Task: estimate the DFT-r2SCAN result for an O atom (bonded to 2 Ga and 1 Zn; 2.28 Å from the defect) at an O vacancy holding one H (charge -1; as H on metal; the missing O was bonded to 2 In, 1 Ga and 1 Zn; nearest metals In at 1.9 Å, Ga at 1.9 Å, Zn at 2.0 Å, In at 2.7 Å and Ga at 3.6 Å) in a-InGaZnO4 (cooling rate 270 K/ps) (remark: not checked against measurements; a learned potential made the glass; it may ionize in a larger cell; metals trap two of the electrons, and in HSE06 such forms are almost never as stable as charge +1; without the cell's charged background, about 0.2 eV higher per unit of positive charge; with the core hole its sign may differ).
Answer: initial-state O 1s binding-energy shift (relative to its element's mean in the defect-free film) 0.14 eV and initial-state O 1s binding-energy shift (relative to the same atom without the defect) 0.07 eV